crystal, system, theory, "min. nonbonded d(Cl···Co), Cl in adsorbate, Co in surface [angstrom]", largest B-Cl bond length change upon adsorption [angstrom]
"BCl3 adsorbed on Co(0001), with a full layer of H in fcc hollows", "coverage 1.19 per nm², intact", r²SCAN+rVV10, 3.88, 0.001